DFT results

As4S5 (P21) by r2SCAN, static, by perturbation theory -> largest static d for like polarisations 5.12 pm/V, powder-averaged static d 3.44 pm/V
LaBi3Ti3O12 (Pc) by r2SCAN, static, by perturbation theory -> largest static d for like polarisations 8.99 pm/V, powder-averaged static d 4.27 pm/V
Ag2MgSiTe4 (I-42m) by r2SCAN, static, by perturbation theory -> largest static d for like polarisations 94.82 pm/V, powder-averaged static d 69.398 pm/V
RbBaBr3 (R3c) by r2SCAN, static, by perturbation theory -> largest static d for like polarisations 1.04 pm/V, powder-averaged static d 0.58 pm/V
CdZn2S3 (Cc) by r2SCAN, static, by perturbation theory -> largest static d for like polarisations 13.83 pm/V, powder-averaged static d 9.98 pm/V
Bi2TeS2 (R3m) by r2SCAN, static, by perturbation theory -> largest static d for like polarisations 382.77 pm/V, powder-averaged static d 257.63 pm/V
RbCaIBr2 (P4mm) by r2SCAN, static, by perturbation theory -> largest static d for like polarisations 0.91 pm/V, powder-averaged static d 0.49 pm/V
BN (Fmm2) by r2SCAN, static, by perturbation theory -> largest static d for like polarisations 14.59 pm/V, powder-averaged static d 9.986 pm/V
Ca2Si5N8 (Cc) by r2SCAN, static, by perturbation theory -> largest static d for like polarisations 1.14 pm/V, powder-averaged static d 0.716 pm/V
LiIO3 (P63) by r2SCAN, static, by perturbation theory -> largest static d for like polarisations 9.34 pm/V, powder-averaged static d 7.771 pm/V
Li2In2SiS6 (Cc) by r2SCAN, static, by perturbation theory -> largest static d for like polarisations 9.25 pm/V, powder-averaged static d 4.87 pm/V
Na3BeAlSi2O8 (P21212) by r2SCAN, static, by perturbation theory -> largest static d for like polarisations 0.15 pm/V, powder-averaged static d 0.107 pm/V
GeF4 (I-43m) by r2SCAN, static, by perturbation theory -> largest static d for like polarisations 0.02 pm/V, powder-averaged static d 0.0135 pm/V
Bi(HSeO3)(SeO3) (Cc) by r2SCAN, static, by perturbation theory -> largest static d for like polarisations 3.40 pm/V, powder-averaged static d 1.65 pm/V
Ag3Pb2Cl7 (Cmc21) by r2SCAN, static, by perturbation theory -> largest static d for like polarisations 2.69 pm/V, powder-averaged static d 1.71 pm/V
YVO2(SeO3)2 (Aem2) by r2SCAN, static, by perturbation theory -> largest static d for like polarisations 23.20 pm/V, powder-averaged static d 14.33 pm/V
LiBa2Al(CN2)4 (P212121) by r2SCAN, static, by perturbation theory -> largest static d for like polarisations 0.03 pm/V, powder-averaged static d 0.02 pm/V
Nd(HCO2)(SO4)·H2O (P41) by r2SCAN, static, by perturbation theory -> largest static d for like polarisations 1.07 pm/V, powder-averaged static d 0.705 pm/V
ZnCN2 (I-42d) by r2SCAN, static, by perturbation theory -> largest static d for like polarisations 0.08 pm/V, powder-averaged static d 0.057 pm/V
CaB2C6 (Fmm2) by r2SCAN, static, by perturbation theory -> largest static d for like polarisations 556.54 pm/V, powder-averaged static d 360.02 pm/V
Sr2La2MgTi3O12 (P1) by r2SCAN, static, by perturbation theory -> largest static d for like polarisations 4.83 pm/V, powder-averaged static d 2.66 pm/V
NaLiGeF6 (P312) by r2SCAN, static, by perturbation theory -> largest static d for like polarisations 0.07 pm/V, powder-averaged static d 0.0458 pm/V
Cu2MoSe4 (I-42m) by r2SCAN, static, by perturbation theory -> largest static d for like polarisations 83.45 pm/V, powder-averaged static d 61.08 pm/V
Sm3GaO6 (Cmc21) by r2SCAN, static, by perturbation theory -> largest static d for like polarisations 2.18 pm/V, powder-averaged static d 1.29 pm/V